Simulation summary

At the DD-PBE0 on HSE06 geometries level, the point defect N_Ga in hexagonal GaN (charge -1, spin 1/2, about Cs symmetry, nucleus: Ga with 4 N at 1.93 to 2.14 Å, 3.08 Å from the atom with the most spin, mean of 2 alike) (remark: the isotropic part lacks core polarization) shows an isotropic ⁶⁹Ga hyperfine coupling a of 14.7 MHz and an axial ⁶⁹Ga hyperfine coupling b (A∥ = a + 2b) of 1.65 MHz.
According to DD-PBE0 on HSE06 geometries, the point defect v_Ga in β-Ga2O3 (charge 0, spin 1/2, on the Ga site with 4 O at a mean 1.84 Å, about C1 symmetry, nucleus: Ga with 5 O at 1.87 to 2.08 Å, part of the defect, 3.19 Å from the atom with the most spin) (remark: this charge is never the stable one; the isotropic part lacks core polarization) has an isotropic ⁶⁹Ga hyperfine coupling a of -3.98 MHz and an axial ⁶⁹Ga hyperfine coupling b (A∥ = a + 2b) of 0.44 MHz.
According to HSE06 hybrid DFT, the point defect v_Ga in monoclinic ZnGaInO4 [P2/m] (Ga and Zn ordered in rows, charge -2, spin 1/2, about Cs symmetry, nucleus: Ga with 5 O at 1.81 to 2.15 Å, 2.15 Å from the atom with the most spin) (remark: this charge is never the stable one; a lower, rearranged state exists; the state is in doubt; the isotropic part lacks core polarization) has an isotropic ⁶⁹Ga hyperfine coupling a of -53.6 MHz and an axial ⁶⁹Ga hyperfine coupling b (A∥ = a + 2b) of -0.84 MHz.